Computed values

At the r2SCAN+rVV10 level, one triplet O2 molecule in amorphous GeSe2 (at one cell's bottleneck, centred 2.06 Å from the nearest atom of the undisturbed glass, closest contact O to Se 2.94 Å) (remark: not checked against measurements; a learned potential made the glass; the search can miss sites where the gas takes an electron or reacts) shows an activation energy for permeation, from the gas phase to the top of the easiest path through the glass of 0.43 eV, an E_TS − E_min for diffusion (TS: highest point of the easiest path through the glass, min: lowest-energy site) of 0.67 eV and a ΔE_ZPE for the barrier to permeation of 0.03 eV.

At the r2SCAN on r2SCAN+rVV10 geometries level, one triplet O2 molecule in non-crystalline Y2Si2O7 (at one cell's bottleneck, in a ring of 2 Y, 3 Si and 5 O atoms, centred 1.28 Å from the nearest atom of the undisturbed glass, closest contact O to O 2.30 Å) (remark: not checked against measurements; a learned potential made the glass; bonds of the glass change; the search can miss sites where the gas takes an electron or reacts; the gas is partly an ion, which semilocal DFT favours; a lower path may be missing) shows an activation energy for permeation, from the gas phase to the top of the easiest path through the glass of 3.20 eV and an E_TS − E_min for diffusion (TS: highest point of the easiest path through the glass, min: lowest-energy site) of 2.69 eV.

At the r2SCAN on r2SCAN+rVV10 geometries level, one triplet O2 molecule in non-crystalline GeO2 (remark: not checked against measurements; a learned potential made the glass; the search can miss sites where the gas takes an electron or reacts; in some cells the barrier is only a lower bound for its path) shows a median of E_TS − E_gas for permeation over 5 cells (TS: highest point of the easiest path through the glass, gas: free-gas reference state) of 0.66 eV and an energy barrier for diffusion along the easiest path through the glass (highest point minus lowest-energy site, median of 5 supercells) of 0.75 eV.

According to r2SCAN on r2SCAN+rVV10 geometries, one Ne atom in non-crystalline Sc2O3 (at one cell's bottleneck, in a ring of 4 Sc and 4 O atoms, centred 1.92 Å from the nearest atom of the undisturbed glass, closest contact Ne to O 2.16 Å) (remark: not checked against measurements; a learned potential made the glass) has an activation energy for permeation, from the gas phase to the top of the easiest path through the glass of 2.27 eV and an E_TS − E_min for diffusion (TS: highest point of the easiest path through the glass, min: lowest-energy site) of 1.37 eV.